Simulation summary

AgCsO in I4/mmm, +1.5% axial strain in the [100] direction
functional: GGA-PBE
calculated bandgap: 1.53 eV

NbTaLi2Se6 in R3
functional: GW (G₀W₀@PBE)
calculated bandgap: 0.78 eV

V2HfN3 in I4/mmm
functional: WC
calculated bandgap: 0.00 eV

Al2Ni2CoTi in Amm2, external pressure of 12 GPa
functional: WC
calculated bandgap: 0.00 eV

TiGe3O8 in C2/m
functional: r²SCAN
calculated bandgap: 2.23 eV

1T-SnSe2 in P-3m1, +0.5% uniaxial strain along [11-20]
functional: GW (G₀W₀@PBE)
calculated bandgap: 0.78 eV
experiment: unstrained SnSe2 (trigonal, P-3m1): band gap 0.97 eV

ordered Cd0.5Hg0.5S in P-4m2, uniaxial ε_[110] = +2%, ε⊥ = 0
functional: PBE0@PBE
calculated bandgap: 1.80 eV

Ge2NbAsTe5 in P3m1
functional: LDA
calculated bandgap: 0.00 eV

Ca2NI in R-3m, -2% axial strain in the [11-20] direction
functional: HSE06@PBE
calculated bandgap: 3.37 eV

ordered ZnS0.5Se0.5 in P3m1, P3m1-ordered, unlike-pair fraction 25%
functional: PBE0@PBE
calculated bandgap: 3.07 eV

Ti2CaBaO6 in Amm2
functional: PW91
calculated bandgap: 2.11 eV

Ti3NiSi4 in Pm, +1.5% uniaxial strain along [010]
functional: GGA-PBEsol
calculated bandgap: 0.00 eV

Na3BrI2 in P-3m1, +2% biaxial strain in the (0001) plane
functional: GW (G₀W₀@PBE)
calculated bandgap: 5.34 eV

orthorhombic barium metatitanate, uniaxial ε_[100] = +4.5%, ε⊥ = 0
functional: HSE
calculated bandgap: 3.68 eV
experiment: unstrained BaTiO3 (tetragonal, P4mm): band gap 3.3 eV

Bi2Ni2TiMg in R3m, under biaxial strain of +2% in the (0001) plane, other dimensions fixed
functional: GGA-PBE
remark: doubtful: the gap is so narrow that the bands may be crossed or inverted
calculated bandgap: 0.10 eV

Ga2LiAs2 in Cmmm
functional: LDA
calculated bandgap: 0.00 eV